Calculated properties

Within DFT-PBEsol, SrSe2 (C2/c) is found to have a density of 4.844 g/cm³, a mean distance to the nearest neighbour of 2.692 Å, a lattice constant a of 9.353 Å, a lattice constant b of 4.686 Å, a lattice constant c of 8.755 Å and a β of the conventional cell of 118.6 °.
AuN₂Nb (R3̄m, rhombohedral) was studied in DFT-HSE06, where its density equals 9.969 g/cm³, its mean distance to the nearest neighbour equals 2.061 Å, its lattice constant a equals 3.145 Å, its lattice constant c equals 18.54 Å and its mean distance from the Au site to its 2 nearest neighbours equals 2.051 Å.
Within DFT-PBEsol, V5RuFe4 (P4/mmm) is found to have a density of 8.148 g/cm³, a mean distance to the nearest neighbour of 2.468 Å, a lattice constant a of 2.881 Å, a lattice constant c of 14.22 Å and a mean distance from the V site to its first shell of neighbours of 2.581 Å.
Within DFT-PBEsol, Br₆CdCrTl (P312, trigonal) is found to have a density of 4.956 g/cm³, a mean distance to the nearest neighbour of 2.606 Å, a lattice constant a of 6.837 Å, a lattice constant c of 7.020 Å and a mean distance from the Br site to its 2 nearest neighbours of 2.625 Å.
CoFe₉MnPt (I4/mmm, tetragonal) (ordered, space group I4/mmm, 0% unlike pairs) was studied in DFT-r2SCAN, where its density equals 9.171 g/cm³, its mean distance to the nearest neighbour equals 2.476 Å, its lattice constant a equals 5.822 Å and its lattice constant c equals 17.34 Å.
Within DFT-r2SCAN, thiospinel Co₂NiS₄ (-3% (001) biaxial strain) is found to have a density of 5.222 g/cm³, a mean distance to the nearest neighbour of 2.154 Å, a shortest distance from Ni to its first shell of neighbours of 2.132 Å, a longest distance from Ni to its first shell of neighbours of 2.132 Å and a strain normal to the (001) plane of 2.685 %.
Within DFT-r2SCAN, CCrHfN (Fdd2, orthorhombic) is found to have a density of 9.843 g/cm³ and a mean distance to the nearest neighbour of 2.150 Å.
Ca₂GaNaO₄ (I4̄2m, tetragonal) was studied in DFT-PBEsol, where its density equals 3.352 g/cm³, its mean distance to the nearest neighbour equals 2.029 Å, its lattice constant a equals 5.503 Å, its lattice constant c equals 7.748 Å and its mean distance from the Ca site to its 4 nearest neighbours equals 2.234 Å.
Mg₂P₂Zn (Ibam, orthorhombic) was studied in DFT-r2SCAN, where its density equals 3.246 g/cm³, its mean distance to the nearest neighbour equals 2.495 Å, its lattice constant a equals 6.285 Å, its lattice constant b equals 10.60 Å, its lattice constant c equals 5.404 Å and its mean distance from the P site to its 7 nearest neighbours equals 2.637 Å.
PdRh₅Ti₂ (I4/mmm, tetragonal) was studied in DFT-r2SCAN, where its density equals 10.55 g/cm³, its mean distance to the nearest neighbour equals 2.706 Å, its lattice constant a equals 5.449 Å, its lattice constant c equals 7.603 Å and its mean distance from the Pd site to its 12 nearest neighbours equals 2.712 Å.
Ag₇O₁₂Pr (Im3̄, cubic) was studied in DFT-r2SCAN, where its density equals 7.465 g/cm³, its mean distance to the nearest neighbour equals 2.085 Å, its lattice constant a equals 7.852 Å and its mean distance from the Pr site to its 12 nearest neighbours equals 2.705 Å.
Within DFT-PBEsol, GeLa₂SiZn₂ (P6̄m2, hexagonal) is found to have a density of 6.395 g/cm³, a mean distance to the nearest neighbour of 2.698 Å, a lattice constant a of 4.206 Å, a lattice constant c of 8.633 Å and a mean distance from the La site to its 12 nearest neighbours of 3.249 Å.
Within DFT-r2SCAN, CuMn₂Ni₅ (I4/mmm, tetragonal) is found to have a density of 8.567 g/cm³, a mean distance to the nearest neighbour of 2.511 Å, a lattice constant a of 5.075 Å, a lattice constant c of 7.028 Å and a mean distance from the Mn site to its 12 nearest neighbours of 2.520 Å.
InNaP (P1̄, triclinic) was studied in DFT-PBEsol, where its density equals 3.956 g/cm³, its mean distance to the nearest neighbour equals 2.703 Å, its lattice constant a equals 4.040 Å, its lattice constant b equals 5.564 Å, its lattice constant c equals 6.886 Å and its mean distance from the P site to its first shell of neighbours equals 2.891 Å.
Sb3Al5PAs7 (R3m) was studied in DFT-r2SCAN, where its density equals 4.155 g/cm³, its mean distance to the nearest neighbour equals 2.508 Å, its lattice constant a equals 3.975 Å, its lattice constant c equals 92.49 Å and its mean distance from the Sb site to its 4 nearest neighbours equals 2.888 Å.
Within DFT-HSE06, O₄PbSi (F4̄3m, cubic) is found to have a density of 3.484 g/cm³, a mean distance to the nearest neighbour of 1.671 Å, a lattice constant a of 8.294 Å and a mean distance from the Pb site to its 4 nearest neighbours of 1.983 Å.
CrFe₄V₅ (P4/mmm, tetragonal) was studied in DFT-PBEsol, where its density equals 7.664 g/cm³, its mean distance to the nearest neighbour equals 2.452 Å, its lattice constant a equals 2.850 Å, its lattice constant c equals 14.14 Å and its mean distance from the Cr site to its 8 nearest neighbours equals 2.455 Å.
Within r2SCAN+D3(BJ), C2N4O4Se3 (C2/c) is found to have a density of 3.049 g/cm³, a mean distance to the nearest neighbour of 1.442 Å, a lattice constant a of 13.99 Å, a lattice constant b of 8.680 Å, a lattice constant c of 8.629 Å and a β of the conventional cell of 127.6 °.
Within DFT-r2SCAN, CoCrF₆ (R3̄, rhombohedral) is found to have a density of 4.027 g/cm³, a mean distance to the nearest neighbour of 1.881 Å, a lattice constant a of 4.928 Å, a lattice constant c of 13.23 Å and a mean distance from the Co site to its 6 nearest neighbours of 1.939 Å.
Pt₅Zn₃ (Pbam, orthorhombic) was studied in DFT-r2SCAN, where its density equals 16.76 g/cm³, its mean distance to the nearest neighbour equals 2.638 Å, its lattice constant a equals 5.432 Å, its lattice constant b equals 10.78 Å, its lattice constant c equals 3.962 Å and its mean distance from the Zn site to its 12 nearest neighbours equals 2.741 Å.
Within DFT-PBEsol, As₄GeHg₂Si (P1, triclinic) is found to have a density of 6.669 g/cm³, a mean distance to the nearest neighbour of 2.438 Å, a lattice constant a of 7.146 Å, a lattice constant b of 7.161 Å and a lattice constant c of 8.279 Å.
Ag₃HfNaS₄ (Imm2, orthorhombic) was studied in DFT-HSE06, where its density equals 4.439 g/cm³, its mean distance to the nearest neighbour equals 2.499 Å, its lattice constant a equals 8.566 Å, its lattice constant b equals 8.742 Å and its lattice constant c equals 13.06 Å.
Within DFT-r2SCAN, N₅Ta₃V (Cm, monoclinic) is found to have a density of 11.32 g/cm³, a mean distance to the nearest neighbour of 2.064 Å, a lattice constant a of 9.615 Å, a lattice constant b of 4.212 Å, a lattice constant c of 6.755 Å and a β of the conventional cell of 134.6 °.
Within DFT-PBEsol, CdSnBe2Te4 (C2) is found to have a density of 5.712 g/cm³, a mean distance to the nearest neighbour of 2.531 Å, a lattice constant a of 8.511 Å, a lattice constant b of 10.43 Å, a lattice constant c of 6.494 Å and a β of the conventional cell of 130.0 °.
NiPt₂Ru₃ (R3m, rhombohedral) was studied in DFT-r2SCAN, where its density equals 12.77 g/cm³, its mean distance to the nearest neighbour equals 2.477 Å, its lattice constant a equals 3.777 Å, its lattice constant c equals 23.74 Å and its mean distance from the Ru site to its first shell of neighbours equals 2.775 Å.
TaFe2Al (P4/mmm) was studied in DFT-r2SCAN, where its density equals 10.37 g/cm³, its mean distance to the nearest neighbour equals 2.551 Å, its lattice constant a equals 2.974 Å, its lattice constant c equals 5.785 Å and its mean distance from the Ta site to its 8 nearest neighbours equals 2.556 Å.
Within DFT-r2SCAN, Al₃BGaO₈ (Cm, monoclinic) is found to have a density of 3.873 g/cm³, a mean distance to the nearest neighbour of 1.694 Å, a lattice constant a of 9.911 Å, a lattice constant b of 5.549 Å, a lattice constant c of 4.785 Å and a β of the conventional cell of 109.4 °.
Br₆ITl (P1̄, triclinic) was studied in DFT-r2SCAN, where its density equals 4.479 g/cm³, its mean distance to the nearest neighbour equals 2.701 Å, its lattice constant a equals 5.409 Å, its lattice constant b equals 7.248 Å, its lattice constant c equals 8.320 Å and its mean distance from the Tl site to its 6 nearest neighbours equals 3.490 Å.
Within DFT-r2SCAN, Mo10CuNiAl4 (I-42m) is found to have a density of 8.316 g/cm³, a mean distance to the nearest neighbour of 2.499 Å, a lattice constant a of 6.894 Å, a lattice constant c of 9.998 Å and a mean distance from the Ni site to its 14 nearest neighbours of 2.850 Å.
As₂TeZn (R3m, rhombohedral) was studied in rev-vdW-DF2, where its density equals 5.593 g/cm³, its mean distance to the nearest neighbour equals 2.544 Å, its lattice constant a equals 4.040 Å, its lattice constant c equals 21.60 Å and its mean distance from the As site to its first shell of neighbours equals 2.596 Å.
Fe₅Ni₃PtZn (P4mm, tetragonal) was studied in DFT-PBEsol, where its density equals 10.24 g/cm³, its mean distance to the nearest neighbour equals 2.501 Å, its lattice constant a equals 2.554 Å, its lattice constant c equals 17.80 Å and its mean distance from the Zn site to its 12 nearest neighbours equals 2.576 Å.
Within DFT-r2SCAN, Mg3Zn3SeTe5 (P3m1) is found to have a density of 4.542 g/cm³, a mean distance to the nearest neighbour of 2.657 Å, a lattice constant a of 4.374 Å, a lattice constant c of 21.75 Å and a mean distance from the Mg site to its 4 nearest neighbours of 2.753 Å.